Task: estimate the optB88-vdW//rev-vdW-DF2 result for CH₂CHCH₂(a) → CH₂CHCH(a) + H(a) on the Rh(111) facet (remark: the same calculation in rev-vdW-DF2 missed its lab check).
Answer: activation barrier from the adsorbed reactant 0.66 eV

Task: estimate the DFT-r2SCAN result for diffusion of the Si vacancy along the coincidence interface of B20 CoSi(001) with Ru(0001) (5:15 lattice match, 11.6° rotation, strains of 2.5% and -1.4% in Ru) (remark: this method missed its lab check; an idealized interface; the host has moments that may be an artifact; not relaxed in its magnetic state; the interface was relaxed in a higher electronic state).
Answer: migration barrier (along [100]) 1.52 eV, migration barrier (along [010]) 1.52 eV, migration barrier in the easiest direction minus the bulk's 0.45 eV and migration barrier in the easiest direction minus the bulk's, plus the segregation energy -0.46 eV

Task: estimate the LAK on r2SCAN geometries result for an In atom (neighbours O at 2.06, 2.08, 2.17 and 2.25 Å; H at 1.88 Å; nearest metal In at 3.09 Å; 1.88 Å from the defect) at an O vacancy holding one H (charge +1; as H on metal; the missing O was bonded to 2 In and 1 Ga; nearest metals In at 2.0 Å, In at 2.2 Å, Ga at 2.9 Å, Ga at 3.1 Å and Zn at 3.2 Å) in amorphous InGaZnO4 of low density (5.53 g/cm³) (remark: such values missed their lab check, which had only other elements; a learned potential made the glass).
Answer: quadrupole coupling C_Q of ¹¹⁵In 191 MHz and field-gradient asymmetry η 0.78

Q: What does r2SCAN+rVV10 give for a C atom (bonded to O and S, and to Co of the surface) of intact adsorbed COS on bare CoSi₂(111) slab whose topmost trilayer is Si–Co–Si (surface coverage 0.91 nm⁻²) (remark: at best metastable, as a reacted form is lower)?
A: The bond length C-O is 1.31 Å, the bond length C-S is 1.73 Å, the bond length C-Co (to the surface) is 1.86 Å and the height above the adsorbate-free surface's top heavy atom is 1.2 Å.